First-principles data

When BaLa2Zn3 in P4/mmm is calculated with DFT-PBEsol, the K0 is 41 GPa. When the (110) surface of W4Mo5 in I4/mmm (13.3 Å film) is calculated with SOGGA, the density of states N(E) averaged over approximately EF ± 0.2 eV is 0.688 states/eV per atom. When Cu2GeSe3 in P31m is calculated with DFT-r2SCAN, the density of states N(E) averaged over approximately EF ± 0.4 eV is 0.441 states/eV per atom. When Ca2Pt4Zn3Ga in P-4m2 is calculated with DFT-PBEsol, the density of states N(E) averaged over approximately EF ± 0.4 eV is 0.335 states/eV per atom. When manganese replacing molybdenum in MoRh4 in C2/m (1 out of 6) is calculated with PET-OMat-S (machine-learned potential), the energy of substitution is 0.35 eV. We ran DFT-r2SCAN on zinc replacing silver in La5AgSn2 in I4/mmm (1 out of 4) and found that its energy of substitution is -0.09 eV. When a neutral Li-on-Cu antisite in Li5CuO4 in C2/m (40-atom cell) is calculated with DFT-r2SCAN, the net magnetic moment of the simulation cell (spin only) is 2 Bohr magnetons and the maximum atom-resolved spin moment is 0.437 Bohr magnetons. We ran DFT-PBEsol on yttrium replacing barium in BaSrSi in Pnma (1 out of 8) (remark: doubtful) and found that its net magnetic moment of the simulation cell (spin only) is 0.319 Bohr magnetons and its maximum atom-resolved spin moment is 0.037 Bohr magnetons. When the (10-10) surface plane of ZrNiAl-type LaPdSn (t_film = 19.7 Å) is calculated with DFT-HSE06, the calculated band gap is 0.00 eV. We ran DFT-r2SCAN on Mn substituting for Ta (14-fold site) in Ta3W2Mo4 in P-3m1 (1 in 12) and found that its unit cell dimension a is 4.502 Å, its c is 8.297 Å, its average of the 14 shortest interatomic distances from the doping site is 2.913 Å and its ΔV/V (per-atom volumes) is -0.984 %. When phosphorus replacing nitrogen in antiperovskite Sr3NBi (1 out of 7) is calculated with WC (remark: doubtful: it includes the strain energy of another functional's geometry), the energy of substitution is 0.72 eV. We ran DFT-r2SCAN on lead replacing bismuth (site 2 of 2) in ScBi2InO6 in R3 (1 out of 8) and found that its net magnetic moment of the simulation cell (spin only) is 1 Bohr magnetons and its maximum atom-resolved spin moment is 0.175 Bohr magnetons. We ran DFT-PBEsol on the (0 0 1) surface plane of Ti4NiAl7 in Immm (t_film = 18.0 Å) and found that its work function Φ is 4.31 eV. When Ta3CuPd in Fmm2 is calculated with DFT (LDA) (remark: doubtful: it includes the strain energy of another functional's geometry), the formation energy referenced to the I4/mmm phases of Ta3Pd2 and Ta3Cu2 is -22.82 meV/atom. When Ga3AlP2Sb2 in Pm is calculated with DFT-r2SCAN, the calculated band gap is 0.22 eV. When the (010) surface of Ga2AlNAs2 in Cm (7.5 Å film) is calculated with r2SCAN+SOC (remark: doubtful: it includes the strain energy of another functional's geometry), the γ_surf is 0.64 J/m2. We ran DFT-r2SCAN on antimony replacing tin in Ba5In2Sn in Fmmm (1 out of 4) and found that its density of states N(E) averaged over approximately EF ± 0.4 eV is 0.948 states/eV per atom. We ran r2SCAN+rVV10 on a neutral cobalt monovacancy in Cr2CoB2 in P4/mbm (supercell size: 40 atoms) and found that its density of states N(E) averaged over approximately EF ± 0.4 eV is 0.535 states/eV per atom, its spin polarisation near the Fermi level is 44.93 %, its net magnetic moment of the simulation cell (spin only) is 34.17 Bohr magnetons and its maximum atom-resolved spin moment is 1.744 Bohr magnetons. When lead replacing indium in PdNiIn4 in Fmmm (1 out of 16) is calculated with DFT-r2SCAN, the unit cell dimension a is 9.116 Å, the b is 9.030 Å, the c is 11.58 Å, the average of the 4 shortest interatomic distances from the doping site is 2.868 Å and the ΔV/V (per-atom volumes) is 1.036 %. We ran DFT-HSE06 on a neutral Te vacancy (next to 2 Ba and 2 La) in BaLa2Te4 in Cmcm (28-atom cell) and found that its calculated widest DOS gap near the Fermi level EF is 1.319 eV and its calculated energy separation between the highest filled and lowest empty states is 0.000 eV. We ran DFT-PBEsol on the (0 0 1) surface plane of SrBiBS4 in C2/m (t_film = 14.6 Å) and found that its VBM depth below vacuum is 5.60 eV. We ran DFT-PBEsol on ordered Ba0.25Sr0.75AuSn in C2/m and found that its D_calc is 8.407 g cm⁻³, its mean nearest-neighbour (NN) spacing is 2.943 Å, its unit cell dimension a is 18.54 Å, its b is 4.780 Å, its c is 8.255 Å and its lattice parameter β (conventional cell) is 116.1 degrees. When Ba2TbNbO6 in I4/m is calculated with DFT-r2SCAN, the magnetic moment is 0.60 μB per atom. When Pb substituting for Sn in Li2Sn2Se3 in P-1 (1 in 10) is calculated with MS-B86bl (remark: doubtful: the cells may differ in a second way, such as a distortion that only some of them made, so their differences needn't come from the stated change), the calculated widest DOS gap near the Fermi level EF is 0.428 eV and the calculated energy separation between the highest filled and lowest empty states is 0.428 eV. When lead replacing copper in Cu2GeS3 in Imm2 (1 out of 10) is calculated with vdW-DF2, the density of states N(E) averaged over approximately EF ± 0.4 eV is 0.205 states/eV per atom. We ran DFT-PBEsol on ordered IrRhZnAl0.5In0.5 in P-42m (remark: doubtful) and found that its density of states N(E) averaged over approximately EF ± 0.4 eV is 0.340 states/eV per atom. We ran r2SCAN+SOC on antimony replacing arsenic in ordered AlP0.5As0.5 in R-3m (dopant: Sb, 12.5%) and found that its density of states N(E) averaged over approximately EF ± 0.4 eV is 0.276 states/eV per atom. We ran DFT-r2SCAN on La4Ge2As in I-42d and found that its density of states N(E) averaged over approximately EF ± 0.4 eV is 0.712 states/eV per atom. When a neutral In vacancy in Ca3PdIn3Ge2 in P31m (27-atom cell, from the pure elements) is calculated with PET-MAD-S 1.6 (machine-learned potential), the energy of formation is 1.50 eV. We ran BEEF-vdW on CaTi2O4 in Cmcm and found that its density of states N(E) averaged over approximately EF ± 0.4 eV is 0.450 states/eV per atom. When Y2Fe2CSi2 in C2/m is calculated with SCAN, the density of states N(E) averaged over approximately EF ± 0.4 eV is 0.435 states/eV per atom. When the (11-20) surface plane of Ba2Rh2Zn in R-3m (t_film = 4.4 Å) is calculated with DFT (LDA) (remark: doubtful: it includes the strain energy of another functional's geometry), the γ_surf is 0.92 J/m2.